HSEsol predicts that a sheet of ScOBr (Pmmn) (2-layer) has a theoretical direct gap Eg,dir of 4.864 eV and a hole effective mass (harmonic mean over directions) of 1.034 m_e. HISS gives the (010) surface of Ga6P5Sb (Cm) (5.9 Å film) a theoretical direct gap Eg,dir of 0.625 eV. r²SCAN gives the (010) surface of ZnTiO3 (Cmc21) (20.5 Å film) a theoretical direct gap Eg,dir of 2.732 eV. In the lab, bulk ZnTiO3 (R-3) shows a band gap of 3.06 eV. PBEsol predicts that the (100) surface of Hg3Zn2Te5 (C2) (20.0 Å film) has a theoretical direct gap Eg,dir of 0.672 eV. HSE06 gives BaZnCl4(0 0 1) (Pbcn) (film 10.2 angstroms in thickness) a theoretical direct gap Eg,dir of 6.202 eV. HLE17 predicts that the (100) surface of CsHO (Pnma) (11.0 Å film) has a theoretical direct gap Eg,dir of 3.703 eV. HSE06 gives the (110) surface of CaC4O4 (I41/amd) (9.7 Å film) a theoretical direct gap Eg,dir of 5.005 eV. HSE06 gives the (010) surface of AgIn2SbTe2 (Cmc21) (11.8 Å film) a theoretical direct gap Eg,dir of 1.273 eV. HSE12s predicts that BeZnTe2 (P3m1) has a theoretical direct gap Eg,dir of 2.808 eV and a hole effective mass (harmonic mean over directions) of 0.332 m_e. PBEsol+D3(BJ) gives a sheet of gamma′-GaSe (R-3m) (2-layer) a theoretical direct gap Eg,dir of 1.349 eV. Experimentally, bulk GaSe (phase not stated) has a smallest direct gap of 2.11 eV (77 K, at zone centre, electroreflectance). PBEsol predicts that InGaAsSb(11-20) (P3m1) (film 4.3 angstroms in thickness) has a theoretical direct gap Eg,dir of 1.478 eV. HISS gives a (110) film of ordered GaP0.5As0.5 (t ≈ 10 Å, outermost As atoms replaced with Sb) a theoretical direct gap Eg,dir of 1.364 eV. PBEsol predicts that CsRhSe2(11-20) (P-3m1) (film 7.7 angstroms in thickness) has a theoretical direct gap Eg,dir of 0.473 eV. HSE06 predicts that the (100) surface of Zr2N2O (C2/m) (15.6 Å film) has a theoretical direct gap Eg,dir of 2.943 eV. rVV10 predicts that In3Ga3SSe5 (Cm) has a theoretical direct gap Eg,dir of 0.218 eV. HISS predicts that KSnF3(10-11) (R-3) (film 5.3 angstroms in thickness) has a theoretical direct gap Eg,dir of 5.299 eV. PBEsol predicts that TlAuI6(1 1 0) (C2/m) (film 12.9 angstroms in thickness) has a theoretical direct gap Eg,dir of 0.722 eV. HSEsol predicts that the (100) surface of Cs4TeHI (I4mm) (14.1 Å film) has a theoretical direct gap Eg,dir of 1.797 eV. PBEsol predicts that a (110) film of Cs2Ga2As2O (thickness ≈ 8 Å, indices referred to the ordered cell, K substituted for the outermost Cs) has a theoretical direct gap Eg,dir of 1.269 eV. HSE06 gives Zn5S2SeTe2(1 0 0) (I-4m2) (film 8.1 angstroms in thickness) a theoretical direct gap Eg,dir of 2.321 eV. mBEEF predicts that ZB InP(1 1 0) (film 6.2 angstroms in thickness) has a theoretical direct gap Eg,dir of 1.442 eV. Measurements on bulk InP (F-43m) find a band gap of 1.41 eV (direct). HISS+SOC gives a sheet of MgSnAt4 (C2/m) (2-layer) a theoretical direct gap Eg,dir of 2.037 eV. PBEsol predicts that CsK2CdF5 (Immm) has a theoretical direct gap Eg,dir of 4.574 eV. HISS predicts that the (11-20) surface of SrPdF6 (R-3m) (10.9 Å film) has a theoretical direct gap Eg,dir of 5.178 eV. rev-vdW-DF2 predicts that a sheet of SnPtSe4 (C2/m) (1-layer) has a theoretical direct gap Eg,dir of 1.182 eV. HSE12+SOC predicts that ordered Ba0.5Ca1.5Ge (Pmc21) has a theoretical direct gap Eg,dir of 0.852 eV and a hole effective mass (harmonic mean over directions) of 0.334 m_e. HSE06 predicts that ScIrO4(0 0 1) (P21/c) (film 10.5 angstroms in thickness) (remark: doubtful) has a theoretical direct gap Eg,dir of 0.274 eV. PBEsol predicts that SrCaZnAs2(1 1 0) (Cmc21) (film 8.2 angstroms in thickness) has a theoretical direct gap Eg,dir of 0.986 eV. r²SCAN predicts that RbLiCdS2(0 1 0) (C2/m) (film 6.3 angstroms in thickness) has a theoretical direct gap Eg,dir of 1.582 eV. HISS gives Ag2SiSe3(1 0 0) (Cmc21) (film 6.0 angstroms in thickness) a theoretical direct gap Eg,dir of 3.026 eV. PBEsol gives the (100) surface of Sr2MgSb2 (Cmc21) (7.1 Å film) a theoretical direct gap Eg,dir of 0.306 eV. HISS gives Rb2Cd2SSe2(1 1 0) (C2/m) (film 12.2 angstroms in thickness) a theoretical direct gap Eg,dir of 2.876 eV.